DFT results

Interstitial Co at the 90° Shockley partial in Si in Fd-3m (Burgers vector 1/6⟨112⟩, line along ⟨110⟩, glide plane (111), core structure: glide set, with the single-period reconstruction, one defect per 15.4 Å of line) was studied in r²SCAN, where its nearest-neighbor distance of Co in bulk, q = +1 equals 2.41 Å, its Löwdin charge of Co in the bulk, charge state +1 equals 0.77 e and its Hirshfeld moment on the Co atom in the bulk crystal (q = +1) equals 1.61 Bohr magnetons.
Within GGA-PBEsol, Co on Ta's site at the 1/2⟨111⟩ 71° mixed dislocation in Ta in Im-3m, no. 229 (dislocation with b = 1/2⟨111⟩ lying along ⟨111⟩ in the (110) slip plane, defect–image distance 8.5 Å along the line) is found to have a dNN(Co) at the dislocation core of 2.43 Å, a Loewdin partial charge of the cobalt atom at the dislocation core of 0.41 e, a distance of the lowest-energy site from the dislocation core centre of 1.5 Å and a ΔV/V (Voronoi) of its most favorable site in the clean core of -4.4 %.
Within r²SCAN, interstitial Co in amorphous AlN (charge state 0, averaged over the lowest-energy site in each cell) (remark: this method missed its lab check; a learned potential made the glass) is found to have a separation of the cobalt atom from its closest neighbor of 1.90 Å.